Calculated properties

- Ag at the Σ5 (001) twist grain boundary in bcc Mo, substituting for Mo, 1.01 solute atoms per nm²: r2SCAN + Landauer transport (remark: this method missed its lab check on pure metals' clean boundaries; may not be converged) specific resistance added to the clean boundary's 0.010 fΩ m², specific resistance 1.12 fΩ m², mean electron reflection probability 58.1 %, Landauer conductance per area 0.5177 ×10¹⁵ S/m²
- Ni-decorated (11-23)[1-100] symmetric tilt grain boundary in hcp Ru, taking the place of ruthenium atoms, 1.21 solute atoms per square nanometre: r2SCAN + Landauer transport (remark: this method missed its lab check on pure metals' clean boundaries; may not be converged) specific resistance added to the clean boundary's -0.009 fΩ m², specific resistance 0.640 fΩ m², mean electron reflection probability 52.7 %, Landauer conductance per area 0.8237 ×10¹⁵ S/m²
- Mn at the Σ3 (112) symmetric tilt boundary with a [1-10] tilt axis in fcc iridium, taking the place of iridium atoms, 5.52 solute atoms per square nanometre: PBEsol + Landauer transport (remark: the same calculation in r2SCAN missed its lab check on pure metals' clean boundaries; what a magnetic solute adds depends strongly on the functional; may not be converged) specific resistance added to the clean boundary's 0.17 fΩ m², specific resistance 0.732 fΩ m², mean electron reflection probability 59.6 %, Landauer conductance per area 0.8134 ×10¹⁵ S/m²
- substitutional Ru on the Al site at the Σ5(210)[001] symmetric tilt grain boundary of CsCl-type NiAl, solute coverage 5.45 atoms/nm²: r2SCAN + Landauer transport (remark: this method missed its lab check on pure metals' clean boundaries; may not be converged) specific resistance added to the clean boundary's 0.508 fΩ m², specific resistance 1.33 fΩ m², mean electron reflection probability 57.4 %, Landauer conductance per area 0.4331 ×10¹⁵ S/m²
- S substituted for Si at the (101) twin boundary in TiSi₂ (C54 structure), areal solute density 1.24 atoms/nm², lattice parameters ordered a < b < c: LAK + Landauer transport (remark: the same calculation in r2SCAN missed its lab check on pure metals' clean boundaries; the solute hardly binds there; the solute's site lies off the boundary plane; may not be converged) specific resistance added to the clean boundary's 0.236 fΩ m², specific resistance 1.20 fΩ m², mean electron reflection probability 43.7 %, Landauer conductance per area 0.3641 ×10¹⁵ S/m²
- Mn substituting for Cu at the Σ5 (310)[001] symmetric tilt grain boundary in θ-CuAl2, solute coverage 1.1 atoms/nm²: r2SCAN + Landauer transport (remark: this method missed its lab check on pure metals' clean boundaries; may include another fault beside the boundary; the solute hardly binds there; the solute's site lies off the boundary plane; the functionals differ widely on the added resistance; what a magnetic solute adds depends strongly on the functional; the functionals differ on the solute's moment; may not be converged) specific resistance added to the clean boundary's 0.101 fΩ m², specific resistance 0.603 fΩ m², mean electron reflection probability 35.8 %, Landauer conductance per area 0.5941 ×10¹⁵ S/m²
- H solute at the Σ5 (310)[001] STGB in bcc W, interstitial solute, N/A = 1.26 nm⁻²: r2SCAN + Landauer transport (remark: this method missed its lab check on pure metals' clean boundaries; may not be converged) specific resistance added to the clean boundary's -0.010 fΩ m², specific resistance 1.12 fΩ m², mean electron reflection probability 49.4 %, Landauer conductance per area 0.4403 ×10¹⁵ S/m²
- Ag at the Σ3 (112)[1-10] symmetric tilt grain boundary in fcc Rh, substituting for Rh, 2.83 solute atoms per nm²: r2SCAN + Landauer transport (remark: this method missed its lab check on pure metals' clean boundaries; may not be converged) specific resistance added to the clean boundary's 0.074 fΩ m², specific resistance 0.442 fΩ m², mean electron reflection probability 50.5 %, Landauer conductance per area 1.144 ×10¹⁵ S/m²
- Sc at the Σ3 (111)[1-10] symmetric tilt grain boundary (coherent twin) in fcc Cu, substituting for Cu, 1.51 solute atoms per nm²: LAK + Landauer transport (remark: the same calculation in r2SCAN missed its lab check on pure metals' clean boundaries; the solute hardly binds there; the solute's site lies off the boundary plane; may not be converged) specific resistance added to the clean boundary's 0.124 fΩ m², specific resistance 0.149 fΩ m², mean electron reflection probability 14.3 %, Landauer conductance per area 0.9561 ×10¹⁵ S/m²
- Σ3 (111)[1-10] symmetric tilt grain boundary of CsCl-structured RuAl with substitutional Sn on Ru sites, solute coverage 3.24 atoms/nm²: LAK + Landauer transport (remark: the same calculation in r2SCAN missed its lab check on pure metals' clean boundaries; the solute hardly binds there; the solute's site lies off the boundary plane; may not be converged) specific resistance added to the clean boundary's 0.37 fΩ m², specific resistance 1.90 fΩ m², mean electron reflection probability 72.5 %, Landauer conductance per area 0.3818 ×10¹⁵ S/m²
- P on the Si site at the (111) twin boundary in MnP-type NiSi, solute coverage 0.88 atoms/nm²: PBEsol + Landauer transport (remark: the same calculation in r2SCAN missed its lab check on pure metals' clean boundaries; may not be converged) specific resistance added to the clean boundary's 0.010 fΩ m², specific resistance 1.48 fΩ m², mean electron reflection probability 47.8 %, Landauer conductance per area 0.3240 ×10¹⁵ S/m²
- magnesium at the Σ3 (111) coherent twin boundary with a [1-10] tilt axis in fcc aluminum, taking the place of aluminum atoms, 7.24 solute atoms per square nanometre: PBEsol + Landauer transport (remark: the same calculation in r2SCAN missed its lab check on pure metals' clean boundaries; the solute hardly binds there; the solute's site lies off the boundary plane; may not be converged) specific resistance added to the clean boundary's 0.061 fΩ m², specific resistance 0.192 fΩ m², mean electron reflection probability 22.0 %, Landauer conductance per area 1.147 ×10¹⁵ S/m²
- Zn substituting for Al at the Σ5 (310)[001] symmetric tilt grain boundary in L12 Al3Sc, 1.89 solute atoms per nm²: LAK + Landauer transport (remark: the same calculation in r2SCAN missed its lab check on pure metals' clean boundaries; may not be converged) specific resistance added to the clean boundary's 0.070 fΩ m², specific resistance 1.88 fΩ m², mean electron reflection probability 52.0 %, Landauer conductance per area 0.2768 ×10¹⁵ S/m²
- Cu substituted on the Si site at the CoSi₂ (fluorite) Σ9 (221)[1-10] symmetric tilt boundary, solute coverage 2.36 atoms/nm²: r2SCAN + Landauer transport (remark: this method missed its lab check on pure metals' clean boundaries; may not be converged) specific resistance added to the clean boundary's -0.24 fΩ m², specific resistance 1.74 fΩ m², mean electron reflection probability 58.6 %, Landauer conductance per area 0.3365 ×10¹⁵ S/m²